- α-cristobalite SiO₂(101) surface with 4.9 NH₂/nm², band of the C-H stretch of CH3 bonded to N (the lower in wavenumber of 2 such; one mode per cell) at the reacting site after the step N-H* + Hf(NEtMe)4 → N-Hf(NEtMe)3* + HNEtMe, lateral cell size 1.6 nm²: PBEsol (remark: such values missed their lab check in r2SCAN+rVV10; one of several forms of this termination; the product may have lower forms) harmonic frequency ω 2843 1/cm
- (2×1)-reconstructed Si(100) surface with each dimer atom capped by a single H, band of the wag of CH2 bonded to two C (one mode per cell) at the reacting site after the step Si-H* + Si(nPr)(OMe)3 → Si-Si(nPr)(OMe)2* + MeOH, lateral cell size 1.2 nm²: r²SCAN+rVV10 (remark: the product may have lower forms) harmonic frequency ω 1353 1/cm